DFT results

Task: estimate the DFT-r2SCAN result for C migration by the interstitial mechanism in Pd (Fm-3m) (at the highest saddle for diffusion in three dimensions, C next to 4 Pd) (remark: run without spin, though r2SCAN would give the crystal moments).
Answer: Bader charge on C -0.26 e and volume of the C atom's Bader basin 7.2 Å³

Q: What does PBEsol + transition-state theory with r²SCAN vibrations give for titanium monosilicide (No. 62) (0.2 at% Ti above stoichiometry) (remark: the same calculation in r2SCAN missed its lab check on diffusion in compounds; leaves out a mechanism that could be faster; a lower path may exist)?
A: The activation energy for net-transport (not tracer) diffusion of Si along the b axis at 300 °C is 1.42 eV, the log10 D_Si (cm²/s) at 100 °C, ∥ b, net transport, not tracer is -22.6, the log10 D_Si (cm²/s) at 300 °C, ∥ b, net transport, not tracer is -15.9 and the log10 D_Si (cm²/s) at 400 °C, ∥ b, net transport, not tracer is -14.0.

Task: estimate the DFT-PBEsol result for the band of the bend of OH bonded to Si (mixed with the Si-O stretch of OH bonded to Si; motion of the slab's own bonds; the higher in wavenumber of 2 such; 2 modes per cell) at the reacting site before the step O-H* + O-SiCl3* → (O)2SiCl2* + HCl (earlier: SiCl4 binds at O-H and loses Cl as HCl) on amorphous SiO2 with 4.1 OH per nm² (1.5 nm² cell) (remark: not checked against measurements; one small patch, and a learned potential made the glass).
Answer: out-of-plane IR intensity per cell 110 km/mol

Task: estimate the rev-vdW-DF2//r²SCAN+rVV10 result for the reaction N-H* + SiMe3(NMe2) → N-SiMe3* + HNMe2 (SiMe3(NMe2) = (dimethylamino)trimethylsilane) on a-Si₃N₄ surface bearing 4.3 NH₂ groups and 4.3 NH groups per nm² (cell footprint 1.16 nm²) (remark: not checked against measurements; its edge-sharing tetrahedra may be unusually reactive; one patch of a glass that a learned potential made; the slab has a lower form).
Answer: energy of the adsorbed products relative to the separated reactants -0.78 eV, ΔE_rxn (separated reactants → separated products) -0.34 eV and reaction energy for desorption of the gaseous product 0.45 eV

Task: estimate the binary-encounter-Bethe (BEB) theory on Hartree-Fock orbitals with an ωB97M-V threshold result for gaseous Sn(OH)2 (name: dihydroxotin) (remark: not checked against measurements).
Answer: total EI cross section (10 eV) 0.0191 Å², total EI cross section (12 eV) 0.342 Å², total EI cross section (15 eV) 1.07 Å², total EI cross section (20 eV) 2.62 Å², total EI cross section (30 eV) 4.86 Å² and total EI cross section (50 eV) 6.69 Å²

Task: estimate the LAK on r²SCAN geometries result for indium-doped Si₃Ge (P-4m2) containing 1.9×10²⁰ cm⁻³ of substitutional In_Ge (1.56% of that sublattice) (ordered alloy, neutral dopants in a periodic supercell, undoped r2SCAN lattice parameters, without SOC) (remark: not checked against measurements).
Answer: unfolded spectral weight at the Fermi level 61 %, contribution of indium orbitals to the band on the Fermi surface (FS) 6.3 % and wavefunction weight of the undoped band on the replaced atom at kF 0.5 %

Q: What does HISS give for V_O near the SiO₂/Si(001) interface, model 2 (1.4 Å into the amorphous SiO2 from interface 1, total charge 0, reaction: Si-Si + H2O → Si-OH + H-Si) (remark: one path at one site in one model; the reactants have a lower arrangement; not checked against measurements)?
A: The activation energy of the forward reaction is 1.31 eV and the reaction energy ΔEr (EFS − EIS) is -1.17 eV.

Task: estimate the LC-ωPBE-D3(BJ)/SMD//B3LYP-D4 result for the aqueous SiH(SiH₃)₂–Cl + H₃O⁺ acid hydrolysis reaction (Si–Cl cleavage, cluster model of Si following a halogen etch) (adduct-free direct pathway, 1 M etchant, 3 added explicit waters) (remark: this method missed its lab check; probably too high, as the hydronium must stay beside the bond).
Answer: Gibbs energy of activation at 25 °C taken as the largest increase from the reactants or any preceding minimum 109.1 kJ mol⁻¹ and log10 of the pseudo-first-order Eyring rate constant per bond in s⁻¹ at 25 °C and 1 mol/L etchant -6.3

Q: What does optB88-vdW on rev-vdW-DF2 geometries give for an ordered monolayer of the carboxylic acid C19H38O2 (R-COOH → RCOO* + H*, R = octadecyl, H* on a surface anion) on bare (001) surface of the monoclinic polymorph of HfO₂ (remark: not checked against measurements; a small difference, which magnifies errors; at one density or more, includes a rearrangement of the surface)?
A: The reaction energy per additional molecule as coverage goes from 2.53 to 3.79 nm⁻² (negative if favourable) is -4.5 eV.

Q: What does r²SCAN+rVV10 give for SrTiO₃ crystallized in a perovskite lattice ((001) film at +1% biaxial strain, space group Ima2) (remark: not checked against measurements)?
A: The proportion of the valence band edge derived from oxygen states is 0.98 and the Ti contribution to the conduction band minimum is 0.93.

Q: What does r²SCAN+rVV10 give for gadolinium-doped ZrO₂ in the polar Pca2_1 phase, Gd on 6.25% of cation sites with compensating V_O on 1.56% of O sites ((001) film, equibiaxial strain -2%, one SQS realization, cell contents Zr₃₀Gd₂O₆₃)?
A: The effective CN of Gd is 7.0, the mean bond length at Gd sites is 2.313 Å, the effective CN of Zr is 6.7, the mean bond length at Zr sites is 2.128 Å, the effective CN of O is 3.4 and the mean bond length at O sites is 2.133 Å.

Task: estimate the RPBE//r²SCAN+rVV10 result for the reaction N(g) → N(surface) on copper (111) surface, bare before adsorption, with 4.6 × 10¹⁴ N atoms/cm² adsorbed (simulation cell with a 0.66 nm² cross-section parallel to the surface) (remark: r2SCAN+rVV10 missed its lab check; a rebuilt layer, which a real surface needn't reach).
Answer: coverage-averaged reaction energy, 0 → this coverage -3.42 eV

Q: What does r²SCAN+rVV10 give for TiCl₄ adsorbate on a bare hexagonal La₂O₃(0001) slab (molecularly adsorbed at 0.83 per nm²) (remark: not checked against measurements)?
A: The electronic adsorption energy ΔE_ads, exothermic negative is -2.82 eV.

Task: estimate the r²SCAN+rVV10 result for monoclinic (P21/c) Hf0.5Zr0.5O2 with Sr on 3.12% of the cation sites and compensating vacancies on 1.56% of the O sites (clamped to the polar phase's (001) plane at +3% biaxial strain, in its own lowest orientation, one quasi-random Zr16Hf15SrO63 cell).
Answer: unit-cell volume per cation site 35.49 Å³ and mean in-plane stress (tensile positive) 3.5 GPa

Task: estimate the transition-state theory with Eckart tunneling on PBE0-D3(BJ)//ωB97X-D3(BJ) result for the gas-phase reaction HF + SiH3OSiOSiH3 → SiHF(OSiH3)2 (second reactant: a molecular model of a twofold Si, which is a silylene; surface modeled: silica) (remark: not checked against measurements).
Answer: log10 rate constant (cm3 molecule-1 s-1, 100 °C, high-P limit) -20.0, log10 rate constant (cm3 molecule-1 s-1, 200 °C, high-P limit) -18.6, log10 rate constant (cm3 molecule-1 s-1, 300 °C, high-P limit) -17.6 and log10 rate constant (cm3 molecule-1 s-1, 400 °C, high-P limit) -16.9

Q: What does transition-state theory on optB88-vdW//r²SCAN+rVV10 give for the reaction MoCl5 → MoCl4* + Cl* at a full inhibitor layer of butanethiol (bound by BuSH + OH* → C4H9S* + H2O; 3.1 per nm²) on amorphous Ta₂O₅ with 4.7×10¹⁴ OH/cm² (1.27 nm² supercell, gas pressure 10 Pa) (remark: not checked against measurements; an unconfirmed saddle; one patch of a glass that a learned potential made; other bonds change too; the product can fall back, so it assumes a further step that takes 1 s; the slab has a lower form; with estimated vibrations)?
A: The log10 of the net turnover frequency in s⁻¹ at 250 °C, neglecting competing reactions is -9.0, the log10 of the net turnover frequency in s⁻¹ at 400 °C, neglecting competing reactions is -9.6 and the log10 of the net turnover frequency in s⁻¹ at 550 °C, neglecting competing reactions is -10.2.

Task: estimate the r²SCAN+rVV10 result for the reaction O-H* + O-MoCl4* → (O)2MoCl3* + HCl (later ligand exchange; following O-H* + MoCl5 → O-MoCl4* + HCl; the grafted Mo is bonded to one O of the surface) on (0001)-oriented α-Al₂O₃ with a hydroxylated surface, 15.3 bridge-bonded OH per nm² (cell cross-section 1.37 nm² parallel to the surface) (remark: not checked against measurements; other bonds change too).
Answer: energy change of reaction, final state = separated products 0.56 eV, reaction energy with products still adsorbed -0.22 eV and energy cost of desorbing the gaseous product from the surface 0.78 eV

Q: What does DFT (LDA) give for the Ruddlesden-Popper phase Ca₃Hf₂O₇ (orthorhombic Cmc2_1, stress-free, axes of the undistorted Ruddlesden-Popper cell, a ≤ b) (remark: not checked against measurements)?
A: The mean metal–anion–metal bridging angle between octahedra is 145.8 deg and the greatest deviation of any interaxial angle from 90° is 1.8 deg.

Q: What does PBEsol ΔSCF on r²SCAN+rVV10 geometries give for a C atom (bonded to H and 2 N; C-N 1.34 Å) of intact adsorbed 1,2,4-triazole on (0001) face of ruthenium with 25% of its hcp hollows filled by oxygen in a 2×2 superstructure (0.99 nm⁻² coverage) (remark: not checked against measurements)?
A: The core-level C 1s binding-energy shift (relative to C bonded to H and 2 N in gaseous triazole, 1.32 and 1.36 Å from its heavy neighbours, after adding the adsorbate-free surface's work function) is -1.33 eV.

Q: What does scalar-relativistic r²SCAN give for the Na + Mg system (two neutral atoms in free space) (lowest unrestricted SCF solution located)?
A: The expectation value of S² at a separation of 0.35 Å is 0.78, the expectation value of S² at a separation of 0.4 Å is 0.78, the expectation value of S² at a separation of 0.45 Å is 0.78, the expectation value of S² at a separation of 0.5 Å is 0.77, the expectation value of S² at a separation of 0.6 Å is 3.75 and the expectation value of S² at a separation of 0.7 Å is 0.77.

Q: What does DFT-r2SCAN give for the F_O defect in a-In-Ga-Zn-O with a cation ratio of In:Ga:Zn = 4:2:3 (O site, d(In–O) = 2.07, 2.10, 2.17 Å in the defect-free cell) (remark: a learned potential made the glass; not checked against measurements; one site in one model; the ion has left its site, so it's more like an interstitial near a neutral vacancy; in a larger cell the conduction band may take its electrons)?
A: The charge-state transition level (+1/-1) under the CBM is -0.99 eV.

Task: estimate the ωB97M-V//ωB97X-D3(BJ) result for gaseous AlH2(OtBu) (name: (tert-butoxo)dihydridoaluminium) (remark: not checked against measurements).
Answer: VIE 10.01 eV and adiabatic ionization energy 9.28 eV

Task: estimate the RPBE ΔSCF on r²SCAN+rVV10 geometries result for a surface Al atom (bonded to 6 Ru and 4 Al, and to Cl of the adsorbate; 0.1 Å below the adsorbate-free surface's top heavy atom; one of 3 alike) beside reacted Si2Cl6 (split into Cl3Si2 (on Ru) and 3 × Cl (on Al and Ru)) on bare RuAl(110) (coverage 1.00 per nm²) (remark: its lab check passed, but had no case like this; other products may be lower).
Answer: Al 2p3/2 binding energy shift relative to the substrate peak 0.60 eV

Task: estimate the r²SCAN+rVV10 result for cation-deficient wurtzite Al₀.₇₅Sc₀.₂₅N with 4.17% of cation sites vacant to compensate Hf on 12.5% of cation sites (fully relaxed, single Al₂₈Sc₁₂Hf₆N₄₈ SQS, single domain).
Answer: clamped-ion e33 -0.33 C/m2, e33, ionic part 3.42 C/m2 and C33 (clamped-ion) 366 GPa